Calculated properties

Task: estimate the GGA-PBEsol result for NaLi2Sb (Fm-3m).
Answer: formation energy -0.61 eV per atom

Task: estimate the DFT-LDA result for TaMo3S8 (P-6m2) (remark: doubtful: it includes the strain energy of another functional's geometry).
Answer: formation energy -1.11 eV per atom